DFT results

[r2SCAN on HSE06 geometries] InGaZnO4 (P2/m), interstitial O, Ga and Zn ordered in rows, charge +1, spin 1/2, about Cs symmetry, nucleus: In with 6 O at 2.12 to 2.31 Å, 2.31 Å from the atom with the most spin (remark: the state is in doubt): quadrupole coupling eQVzz/h of ¹¹⁵In = 183 MHz, net spin on the atom (in its Voronoi cell) = -0.002 electrons
[DD-PBE0 on HSE06 geometries] bixbyite In2O3 (Ia-3, no. 206), fluorine at the oxygen position neighboring the fluorine interstitial (F_O–F_i), charge +1, spin 1/2, about C1 symmetry, nucleus: In with 6 O at 2.11 to 2.21 Å, 4.52 Å from the atom with the most spin: quadrupole coupling eQVzz/h of ¹¹⁵In = -133 MHz, net spin on the atom (in its Voronoi cell) = 0.000 electrons